DFT results

DD-RSH-CAM run on alpha-quartz SiO₂, Fe_Si finished: nearest-neighbour distance d_NN of Fe (neighbour: O), charge +2 = 1.71 Å, Fe off-site displacement, q = +2 = 0.09 Å, nearest-neighbour distance d_NN of Fe (neighbour: O), charge +1 = 1.75 Å, Fe off-site displacement, q = +1 = 0.30 Å, nearest-neighbour distance d_NN of Fe (neighbour: O), charge 0 = 1.79 Å, Fe off-site displacement, q = 0 = 0.14 Å
DFT (r2SCAN) run on amorphous In-Ga-Zn oxide (In:Ga:Zn = 1:3:2), O atom (bonded to 2 Ga and 1 Zn; 3.58 Å from the defect) at interstitial H (charge -1; as a hydroxyl; nearest metals Ga at 2.4 Å, Zn at 2.5 Å, Zn at 2.5 Å, Zn at 2.7 Å and Ga at 2.7 Å) (remark: not checked against measurements; a learned potential made the glass; metals trap two of the electrons, and in HSE06 such forms are almost never as stable as charge +1; includes a lasting rearrangement of the glass; without the cell's charged background, about 0.2 eV higher per unit of positive charge; with the core hole its sign may differ) finished: O 1s BE shift (initial state only) vs. mean O BE of the defect-free film = -0.14 eV, O 1s binding energy shift in the initial-state approximation, relative to the same atom without the defect = 0.11 eV
r2SCAN+rVV10 run on vacancy-compensated La-doped ZrO₂ (monoclinic, P21/c) with 6.25% La on cation sites and 1.56% vacancies on O sites, in-plane lattice fixed to the polar phase's (111) plane at +3% biaxial strain, most stable orientation of this phase, one Zr₃₀La₂O₆₃ special quasirandom structure (remark: not checked against measurements) finished: smallest of the three pseudocubic lattice parameters = 5.040 Å, intermediate-length cell edge in the pseudocubic setting = 5.197 Å, length of the longest pseudocubic cell edge = 5.383 Å
DFT (PBEsol) run on fcc Co, In_Co (remark: the same calculation in RPBE missed its lab check) finished: principal value of the isotropic elastic dipole tensor, P (positive = expansive) = 12.5 eV